DFT results

At the r2SCAN level, MgN2Si [No. 166] shows a ΔHf of -0.33 eV/atom.

According to PBEsol+DMFT, Au5Pd [No. 65] has a largest screened d-shell local moment in the paramagnetic phase of 0.017 Bohr magnetons, a highest instantaneous on-site magnetic moment of the d electrons of 0.615 Bohr magnetons and a quasiparticle mass renormalization of 1.008.

According to r2SCAN, antiperovskite Fe3NPt has a crystal density of 10.99 g/cc, an average nearest-neighbor distance of 2.083 Å, an a-axis length of 3.847 Å and a ⟨dNN⟩ (Fe site, 2-fold coordination) of 1.923 Å. Experiment gives it a = 3.857 Å (cubic, 293 K).

According to PBEsol, PbSiSn2 [No. 160] has a volume per atom of 32.2 Å^3/atom.

At the HSE06 level, Pb3Sn3SeS5 [Cm] (+0.75% biaxial strain in the (100) plane) shows a frequency of the lowest Γ-point optical mode (negative values denote imaginary frequencies) of 39.45 cm⁻¹.

According to GFN1-xTB (tight binding), Ge5Si3 [No. 6] (+1.2% biaxial strain in the (001) plane) has a volume per atom of 23.8 Å^3/atom.

At the PBEsol+SOC level, AuCMnSc2 [No. 123] (at 6 GPa) (remark: not the ground state) shows a magnetization M of 0.41 Bohr magnetons per atom.

At the HSE06 level, CaS2Sc [No. 194] (on the lattice of CaYS2) shows a density of states within about 0.2 eV of the Fermi energy of 0.422 states/eV per atom.

At the rev-vdW-DF2 level, Bi2S2Te [No. 12] (remark: doubtful) shows an average electron effective mass of 0.15 m_0.

At the r²SCAN+SOC level, WZnAl2 [I4/mmm] shows a volume per atom of 14.6 Å^3/atom.

At the MACE-MPA-0 (machine-learned potential) level, Nb10FeRe [I4/mmm] (remark: without LO-TO splitting) shows a highest phonon wavenumber at q = 0 (without LO–TO splitting) of 236 cm⁻¹.

According to HISS+SOC, AuLuSi [No. 186] has a density of states within about 0.2 eV of the Fermi energy of 0.179 states/eV per atom.

According to r²SCAN+SOC, Ba3Y [Cmmm] has a density of states within about 0.2 eV of the Fermi energy of 1.234 states/eV per atom and a ⟨vF⟩ of 2.492 10⁵ m/s.

At the MACE-MPA-0 (machine-learned potential) level, B4P3Sb [P3m1] shows a frequency of the lowest Γ-point optical mode (negative values denote imaginary frequencies) of 85.95 cm⁻¹.

At the r²SCAN+rVV10 level, Ag5Sn [No. 189] shows a ΔHf of 0.00 eV/atom.

At the r2SCAN level, Au2LaMgZn2 [No. 164] shows a computed Eg of 0.00 eV.